Calculated properties

PSG with a 1:8 P:Si atomic ratio (modeled as Si32P4O74), reaction P-O + HBr → P-Br + H-O of one molecule with one P-O bond, local environment of one typical 1.56 Å bond: 4 O around the attacked P, 1 P and 1 Si around the departing O, with a 127° bond angle at the latter by PBE0-D3(BJ) on r2SCAN+rVV10 geometries (remark: barely checked against measurements; the glass is a bond-switching model; other bonds change too; probably about 0.2 eV too low, to judge by coupled cluster on molecules; the highest of 2 saddles; a higher saddle may lie on the way) => relative TS energy ΔETS (w.r.t. the gas-phase reactant and guest-free glass) 2.36 eV, Ea (from the molecule's lowest state next to the bond) 2.59 eV
clean (110)-oriented InAs surface, reaction Zn(CH3)2(g) → ZnCH3* + CH3* (dissociative adsorption; ZnCH3 goes to the As atom and CH3 to the In atom) at two bonded surface atoms (bare In and bare As), in-plane supercell area 1.57 nm² by HSE06-D3(BJ)//r2SCAN+rVV10 (remark: not checked against measurements) => binding energy before reaction (negative if bound) -0.93 eV, energy change on going from the separated reactants to the product -1.28 eV
cubic W (Pm-3n), Pd impurity by RPBE on r2SCAN geometries (remark: the same calculation in r2SCAN missed its lab check on differences between solutes) => equilibrium Ea for diffusion via vacancies, from the ground-state site 6.23 eV
baddeleyite (ZrO2), Ge_{Zr}-Ti_{Zr}, lowest formation energy configuration for each q by HSE06 hybrid DFT (remark: not checked against measurements) => change in defect formation energy at -1.5% volumetric strain under hydrostatic deformation, charge state -2, Fermi level at the VBM 89 meV, change in defect formation energy at +1.5% volumetric strain under hydrostatic deformation, charge state -2, Fermi level at the VBM -64 meV, change in defect formation energy at -2% biaxial strain in the (001) plane for charge state -2, with the Fermi level at the VBM 144 meV, change in defect formation energy at +2% biaxial strain in the (001) plane for charge state -2, with the Fermi level at the VBM -188 meV, formation energy relative to the unstrained crystal at -1% strain under [100] uniaxial stress, charge -2, Fermi energy at the valence band edge 99 meV, formation energy relative to the unstrained crystal at +1% strain under [100] uniaxial stress, charge -2, Fermi energy at the valence band edge -100 meV
CuAu-type GaInAs2, Zn_{Ga}-H_{i}, In and Ga in alternate (001) planes (the real alloy is mostly random), charge 0, Cs symmetry, local vibrational mode: the 2nd highest of 3, a bend or wag of H across its bond to As by RPBE at r2SCAN's lattice => vibrational wavenumber in the harmonic approximation using a cell with 64 sites and a single k point 509 cm-1
Cl/Si0.5Ge0.5(100)-(2×1) at a coverage of one Cl on each dimer atom, etch step (*Ge)2(*GeCl)SiCl + Cl2(g) → (*Ge)2SiCl2 + *GeCl2 (Cl2 breaking the Si-Ge dimer bond), site: Si, initial bonds: Cl 2.04 Å, Ge 2.38 Å, Ge 2.39 Å, Ge 2.46 Å, bond broken: 2.46 Å, cell area: 1.22 nm² by r2SCAN+rVV10 (remark: one random arrangement of the alloy) => ZPE correction to the reactant adsorption energy 0.02 eV, ΔZPE of reaction, from isolated reactants to product 0.04 eV
a-In-Zn-O (cation ratio In:Zn = 1:1), In atom (bonded to 5 O; to 6 O without the defect; 2.27 Å from the defect) at an O vacancy holding one H (charge +1; as H on metal; the missing O was bonded to 3 In and 1 Zn; nearest metals Zn at 1.8 Å, In at 2.2 Å, In at 2.3 Å, In at 2.8 Å and In at 2.9 Å) by LAK on r2SCAN geometries (remark: such values missed their lab check, which had only other elements; a learned potential made the glass) => QCC C_Q for In-115 -157 MHz
interstitial H in amorphous In-Ga-Zn oxide (In:Ga:Zn = 1:3:6), 154-atom sample no. 1, Fermi level at the conduction band minimum, against ½H2 by HSE06 hybrid DFT (remark: a learned potential made the glass; the activation energy is too high, to judge by measurements) => formation energy of the most stable site plus percolation barrier for migration, charge +1 0.35 eV
AlAs (F-43m), Si on As's site at the As core of the 90° Shockley partial, Burgers vector 1/6⟨112⟩, line along ⟨110⟩, glide plane (111), core structure: glide set, with the double-period reconstruction, one defect per 16.1 Å of line by r2SCAN meta-GGA (remark: this method missed its lab check in Si; includes the potential of a charged line, which depends on the cell) => defect–dislocation interaction energy, attraction counted as positive, Fermi energy 0.78 eV above the valence band edge 1.27 eV, defect–dislocation interaction energy, attraction counted as positive, Fermi energy 1.18 eV above the valence band edge 1.27 eV
a-Ga-Zn-O (cation ratio Ga:Zn = 1:2), Zn atom (bonded to 4 O; 3.18 Å from the defect) at interstitial H (charge +1; as a hydroxyl; nearest metals Zn at 2.3 Å, Zn at 2.5 Å, Ga at 2.6 Å, Zn at 2.8 Å and Ga at 2.9 Å) by r2SCAN meta-GGA (remark: such values missed their lab check; a learned potential made the glass; includes a lasting rearrangement of the glass) => ⁶⁷Zn NMR quadrupolar coupling parameter C_Q 23.3 MHz, ηQ 0.77
gaseous TaO(OMe)3, name: trimethoxooxotantalum by G0W0@ωB97X-D3(BJ)//ωB97X-D3(BJ) (remark: not checked against measurements) => binding energy of occupied level 1, counted from the highest, with levels of like energy grouped 10.8 eV, binding energy of occupied level 2, counted from the highest, with levels of like energy grouped 11.2 eV, binding energy of occupied level 3, counted from the highest, with levels of like energy grouped 12.1 eV, binding energy of occupied level 4, counted from the highest, with levels of like energy grouped 12.3 eV, binding energy of occupied level 5, counted from the highest, with levels of like energy grouped 15.6 eV, binding energy of occupied level 6, counted from the highest, with levels of like energy grouped 15.6 eV
(10-10) surface of LaCl3, reaction La* + 3 Cl* + 2 Htfac(g) → La vacancy + LaCl(tfac)2(g) + 2 HCl(g) (tfac = trifluoroacetylacetonate) at a top La atom (originally bonded to 8 Cl), 1.96 nm² slab cell by r2SCAN+rVV10 (remark: this method missed its lab check on which materials etch) => overall energy of reaction per atom etched 4.06 eV
amorphous indium gallium zinc oxide with an atomic ratio of In:Ga:Zn = 2:1:3, mean spectrum of 8 random O atoms, defect-free quenched configuration #6, spectral broadening 1 eV, measured ZnO peak used as the energy calibration standard by LAK with a full core hole on r2SCAN geometries (remark: such values missed their lab check; a learned potential made the glass) => O K-edge absorption threshold (taken at a cross-section of 0.25 Mb) 531.81 eV, center of gravity of the O K-edge absorption from 528 to 548 eV 538.37 eV, position of the 1st of 2 absorption peaks at the O K edge 534.1 eV, E_peak (O K-edge XAS, 2nd of 2 peaks) 538.2 eV
Zn2SiO4 in the amorphous state, reaction Zn-O + HCl → Zn-Cl + H-O of one molecule with one Zn-O bond, attack at the Zn of one ZnO4 unit, on a typical 1.95 Å bond whose leaving O is linked to 1 Si and 2 Zn at 109° and 135° to it by rev-vdW-DF2 on r2SCAN+rVV10 geometries (remark: the same calculation in r2SCAN+rVV10 missed its lab check on reaction energies; a learned potential made the glass; other bonds change too; the search is unsure in glasses with a metal; the molecule falls apart with no barrier) => reaction energy relative to the gas-phase molecule and the pristine glass (negative = exothermic) 1.04 eV
hydroxylated (-111) surface of monoclinic HfO2 with 2.3 terminal and 2.3 bridging OH groups per nm², surface Hf atom (bonded to 6 O, and to O of the adsorbate; 1.6 Å below the adsorbate-free surface's top heavy atom) beside the adsorbed product of the step O-GaEt2* + H2O → O-GaEt(OH)* + C2H6 (earlier: GaEt3 binds at O-H and loses Et as C2H6), coverage 0.76 × 10¹⁴ cm⁻² by PBEsol ΔSCF on r2SCAN+rVV10 geometries (remark: its lab check passed, but had no case like this; the product may have lower forms; less sure for a transition metal in a compound) => Hf 4f7/2 CLS relative to the substrate component 0.14 eV
the reaction Ti(CH3)Cl3(g) + 7/2 SiH3CH3(g) → TiSi2(s) + 3/2 SiCl2(g) + 3 H2(g) + 9/2 CH4(g) by CCSD(T) with measured sublimation enthalpies and rev-vdW-DF2's formation energy of the solid => change in enthalpy on reaction, ΔH, at 298 K -0.38 eV
a-HfO2-coated WSe2 monolayer, W atom (bonded to 5 Se at 2.49 to 2.54 Å and 1 W at 3.09 Å; 2.5 Å from the defect's centre; 3.1 Å into the monolayer WSe2 from the other interface) at a Se vacancy (charge -1; spin moment 1 μB; 1.6 Å into the monolayer WSe2 from the interface) in a stack by PBEsol ΔSCF on HSE06+D3(BJ) geometries (remark: atoms' shifts narrowly missed their lab check; one small model of the interface) => initial-state component of the W 4f CLS vs. the same atom in the defect-free cell -0.62 eV, core-hole screening contribution to the W 4f shift with respect to the same atom in the absence of the defect -0.04 eV
sinoite (Si2ON2), B_{O}, under the most favourable growth conditions for the dopant, Δμ_B = -0.51 eV and Δμ_O = -4.66 eV relative to the elemental phases by r2SCAN with HSE06 band edges (remark: an unsure finite-size correction; not checked against measurements) => formation energy at the VBM for charge state +4 1.41 eV
(Gd, F) co-doped rutile TiO2 with 1 Gd replacing Ti and 1 F replacing O in 16 formula units, lowest-energy arrangement identified, zero stress, space group Cm (No. 8), axes of the ideal rutile cell with a ≤ b by DFT (PBEsol) (remark: not checked against measurements; the rutile cell can't hold a distortion that may lower it; the cell is polar, so this may be a frozen ferroelectric's response; undoped rutile TiO2 comes out much too soft; includes local shifts around the defects) => ionic contribution to the polarization based on formal charges 9.5 μC/cm²
bare Ta(110), ordered monolayer of the thiol C12H23F3S (R-SH → RS* + ½ H2, R = 12,12,12-trifluorododecyl), 3.72 molecules per nm², 2 per cell by optB88-vdW on rev-vdW-DF2 geometries (remark: this kind of calculation missed its lab check; such changes were mostly too negative; noisy by about 0.05 eV) => work function change upon coating -1.14 eV
the reaction H2O2* → 2 OH* on Mo(110) precovered with 2.3 (Cp) per nm², 1.75 nm² cell by harmonic transition-state theory on optB88-vdW//rev-vdW-DF2 (remark: the same calculation in rev-vdW-DF2 missed its lab check on clean surfaces' barriers; no saddle, as the path falls straight to the products; may be too fast, as any rise to the separated fragments isn't counted; a reactant or product has no intact minimum) => lg(k_rev/s⁻¹) at 300 °C, site-normalised, unit coverages -31.2
O interstitial (O_i) near the interface, m-ZrO2(001) on a-SiO2, 2.4 Å into the monoclinic ZrO2 from interface 1, bonded to 1 O at charge +2, bonded to 1 Si + 1 Zr at charge -2 by HSE06 hybrid DFT (remark: one site in one model; a metastable level; the defect moves or rebonds away from this site; this method missed its lab check; includes rebonding) => vertical -1→0 transition level above the VBM of monoclinic ZrO2 0.18 eV, reorganisation energy released in charge state 0 after vertical charge transition from -1 2.31 eV, 1D configuration coordinate offset ΔQ, charge states 0/-1 7.6 amu^½ Å
P vacancy with added F near the interface of Al2O3 on In-terminated InP(001), d = 2.0 Å into InP, measured from interface 1 (Al2O3 on the upper, cation-terminated (001) face of InP) by HSE06 hybrid DFT (remark: one site in one model) => net magnetic moment (spin only) in charge state -1 1 μ_B, shortest bond length of the F atom, to In, charge state -1 2.114 Å, IAO partial charge on F (charge state -1) -0.57 e, largest local magnetic moment by Hirshfeld analysis, on In, charge state -1 0.33 μ_B
amorphous SiO2 with 4.1 OH per nm², band of the O-H stretch of hydrogen-bonded OH bonded to Si (one mode per cell) at the reacting site before the step O-H* + (O)2MoCl3* → (O)3MoCl2* + HCl (earlier: MoCl5 binds at O-H and loses Cl as HCl, then the grafted group loses Cl as HCl to another O-H), 1.5 nm² cell by rev-vdW-DF2 (remark: such values missed their lab check in r2SCAN+rVV10; one small patch, and a learned potential made the glass) => harmonic vibrational wavenumber ν̃ 3461 cm-1